Simulation summary

[Stillinger-Weber (force field)] Hg₃ZnSeTe₃ (Pmm2, no. 25) (remark: without LO-TO splitting): highest Γ-point phonon frequency = 260 1/cm
[HSEsol] RhPt₂Zn (Cmmm, no. 65), under biaxial strain of -1.5% in the (001) plane (remark: without LO-TO splitting): highest Γ-point phonon frequency = 254 1/cm